Calculated properties

When the strontium cobalt ruthenium phosphide SrCoRuP2 (I-4m2, #119) is calculated with r2SCAN, the Sr-4d N(EF) per eV per Sr atom is 0.33, the Co-3d N(EF) per eV per Co atom is 0.39, the Ru-4d N(EF) per eV per Ru atom is 0.33 and the P-3p N(EF) per eV per P atom is 0.20.
When the magnesium palladium arsenide MgPd3As (C2/m, #12) is calculated with r2SCAN, the Pd-4d N(EF) per eV per Pd atom is 0.29, the As-4s N(EF) per eV per As atom is 0.075 and the As-4p N(EF) per eV per As atom is 0.52.
We ran r²SCAN+rVV10 on As4O3Sr10 (I4/mmm, #139) and found that its Sr-4d N(EF) per eV per Sr atom is 0.52, its As-4s N(EF) per eV per As atom is 0.038, its As-4p N(EF) per eV per As atom is 0.056 and its O-2p N(EF) per eV per O atom is 0.007.
We ran r2SCAN on intermetallic Sr4Mg3In (P4/mmm, #123) and found that its Sr-4d N(EF) per eV per Sr atom is 0.89, its In-5s N(EF) per eV per In atom is 0.041 and its In-5p N(EF) per eV per In atom is 0.73.
We ran r2SCAN on intermetallic Ag5Au2 (C2/c, #15) and found that its Ag-4d N(EF) per eV per Ag atom is 0.042 and its Au-5d N(EF) per eV per Au atom is 0.068.
When YbMo6Se8 (R-3) is calculated with r2SCAN, the Yb-5d N(EF) per eV per Yb atom is 0.14, the Yb-4f N(EF) per eV per Yb atom is 4.44, the Mo-4d N(EF) per eV per Mo atom is 0.89 and the Se-4p N(EF) per eV per Se atom is 0.32.
We ran r2SCAN on intermetallic ZrTaCr (Imma, #74) and found that its Zr-4d N(EF) per eV per Zr atom is 1.02, its Ta-5d N(EF) per eV per Ta atom is 0.88 and its Cr-3d N(EF) per eV per Cr atom is 0.81.
We ran r2SCAN on intermetallic La2Au6In (P-3m1, #164) and found that its La-5d N(EF) per eV per La atom is 0.89, its La-4f N(EF) per eV per La atom is 0.11, its Au-5d N(EF) per eV per Au atom is 0.067, its In-5s N(EF) per eV per In atom is 0.098 and its In-5p N(EF) per eV per In atom is 0.49.
When intermetallic Sc4Ru3Al (P4/mmm, #123) is calculated with r2SCAN, the Sc-3d N(EF) per eV per Sc atom is 0.48, the Ru-4d N(EF) per eV per Ru atom is 0.38 and the Al-3p N(EF) per eV per Al atom is 0.53.
When the potassium vanadium oxide KV4O10 (Cmcm, #63) is calculated with r²SCAN+U, the V-3d N(EF) per eV per V atom is 0.44 and the O-2p N(EF) per eV per O atom is 0.027.
We ran r2SCAN on intermetallic Y3Ir3Zn (Cmcm, #63) and found that its Y-4d N(EF) per eV per Y atom is 0.53, its Ir-5d N(EF) per eV per Ir atom is 0.42 and its Zn-3d N(EF) per eV per Zn atom is 0.015.
We ran r2SCAN on Mn2RuSn (I-4m2) and found that its Mn-3d N(EF) per eV per Mn atom is 0.26, its Ru-4d N(EF) per eV per Ru atom is 0.50, its Sn-5s N(EF) per eV per Sn atom is 0.029 and its Sn-5p N(EF) per eV per Sn atom is 0.16.
When the lithium americium oxide LiAmO2 (Pnma, #62) is calculated with r2SCAN, the Am-6d N(EF) per eV per Am atom is 0.031, the Am-5f N(EF) per eV per Am atom is 0.90 and the O-2p N(EF) per eV per O atom is 0.063.
When AsSb3Sc6Se2 (C2/m, #12) is calculated with r2SCAN, the Sc-3d N(EF) per eV per Sc atom is 0.60, the Sb-5s N(EF) per eV per Sb atom is 0.003, the Sb-5p N(EF) per eV per Sb atom is 0.087, the As-4s N(EF) per eV per As atom is 0.004, the As-4p N(EF) per eV per As atom is 0.053 and the Se-4p N(EF) per eV per Se atom is 0.048.
We ran r2SCAN on the yttrium nickel antimonide Y12Ni6Sb (Im-3, #204) and found that its Y-4d N(EF) per eV per Y atom is 0.90, its Ni-3d N(EF) per eV per Ni atom is 0.47, its Sb-5s N(EF) per eV per Sb atom is 0.031 and its Sb-5p N(EF) per eV per Sb atom is 0.23.
We ran r2SCAN on intermetallic IrPt3Sn4 (P2/m, #10) and found that its Ir-5d N(EF) per eV per Ir atom is 0.41, its Pt-5d N(EF) per eV per Pt atom is 0.24, its Sn-5s N(EF) per eV per Sn atom is 0.063 and its Sn-5p N(EF) per eV per Sn atom is 0.38.
When intermetallic YZr3Zn4 (R-3m, #166) is calculated with r2SCAN, the Y-4d N(EF) per eV per Y atom is 1.06, the Zr-4d N(EF) per eV per Zr atom is 1.01 and the Zn-3d N(EF) per eV per Zn atom is 0.012.
We ran r2SCAN on Ca2Co12As7 (P-6) and found that its Ca-3d N(EF) per eV per Ca atom is 0.12, its Co-3d N(EF) per eV per Co atom is 0.34, its As-4s N(EF) per eV per As atom is 0.015 and its As-4p N(EF) per eV per As atom is 0.10.
We ran r2SCAN on intermetallic Fe2TiSn (P4/mmm, #123) and found that its Fe-3d N(EF) per eV per Fe atom is 0.49, its Ti-3d N(EF) per eV per Ti atom is 0.75, its Sn-5s N(EF) per eV per Sn atom is 0.019 and its Sn-5p N(EF) per eV per Sn atom is 0.22.
When the calcium rhodium germanide Ca3Rh2Ge4 (C2/m, #12) is calculated with r2SCAN, the Ca-3d N(EF) per eV per Ca atom is 0.39, the Rh-4d N(EF) per eV per Rh atom is 0.55, the Ge-4s N(EF) per eV per Ge atom is 0.043 and the Ge-4p N(EF) per eV per Ge atom is 0.46.
We ran r2SCAN on the tungsten iron phosphide WFeP (Pnma, #62) and found that its W-5d N(EF) per eV per W atom is 0.72, its Fe-3d N(EF) per eV per Fe atom is 0.47 and its P-3p N(EF) per eV per P atom is 0.044.
We ran r2SCAN on the lanthanum nickel zinc phosphide La2Ni3ZnP4 (P-4m2, #115) and found that its La-5d N(EF) per eV per La atom is 0.18, its La-4f N(EF) per eV per La atom is 0.085, its Ni-3d N(EF) per eV per Ni atom is 0.47, its Zn-3d N(EF) per eV per Zn atom is 0.011 and its P-3p N(EF) per eV per P atom is 0.24.
We ran r²SCAN+rVV10 on the cobalt platinum antimonide CoPtSb6 (C2/m, #12) and found that its Co-3d N(EF) per eV per Co atom is 0.72, its Pt-5d N(EF) per eV per Pt atom is 0.33, its Sb-5s N(EF) per eV per Sb atom is 0.088 and its Sb-5p N(EF) per eV per Sb atom is 0.26.
When intermetallic Ta2MoIr (Fm-3m, #225) is calculated with r2SCAN, the Ta-5d N(EF) per eV per Ta atom is 0.75, the Mo-4d N(EF) per eV per Mo atom is 0.27 and the Ir-5d N(EF) per eV per Ir atom is 0.76.
We ran r2SCAN on intermetallic MoRh5Pt2 (Pbam, #55) and found that its Mo-4d N(EF) per eV per Mo atom is 0.58, its Rh-4d N(EF) per eV per Rh atom is 1.17 and its Pt-5d N(EF) per eV per Pt atom is 0.69.
We ran r2SCAN on the yttrium ruthenium selenide Y6RuSe5 (C2/m, #12) and found that its Y-4d N(EF) per eV per Y atom is 0.69, its Ru-4d N(EF) per eV per Ru atom is 0.20 and its Se-4p N(EF) per eV per Se atom is 0.056.
We ran r2SCAN on BaNi2Ga (P63/mmc) and found that its Ba-5d N(EF) per eV per Ba atom is 0.35, its Ni-3d N(EF) per eV per Ni atom is 0.53, its Ga-4s N(EF) per eV per Ga atom is 0.027 and its Ga-4p N(EF) per eV per Ga atom is 0.42.
When roaldite (Fe4N) is calculated with r2SCAN, the Fe-3d N(EF) per eV per Fe atom is 0.52 and the N-2p N(EF) per eV per N atom is 0.092.
When Fr2CuCrSe4 (Fddd) is calculated with r²SCAN+rVV10, the Cu-3d N(EF) per eV per Cu atom is 0.37, the Cr-3d N(EF) per eV per Cr atom is 1.38 and the Se-4p N(EF) per eV per Se atom is 0.62.
We ran r2SCAN on intermetallic Mn2Cu4InSn (R-3m, #166) and found that its Mn-3d N(EF) per eV per Mn atom is 0.33, its Cu-3d N(EF) per eV per Cu atom is 0.058, its In-5s N(EF) per eV per In atom is 0.044, its In-5p N(EF) per eV per In atom is 0.30, its Sn-5s N(EF) per eV per Sn atom is 0.041 and its Sn-5p N(EF) per eV per Sn atom is 0.25.
When intermetallic TaW (Imma, #74) is calculated with r2SCAN, the Ta-5d N(EF) per eV per Ta atom is 0.65 and the W-5d N(EF) per eV per W atom is 0.47.
When monoclinic C5V6 (C2/m, #12) is calculated with r2SCAN, the V-3d N(EF) per eV per V atom is 0.97 and the C-2p N(EF) per eV per C atom is 0.055.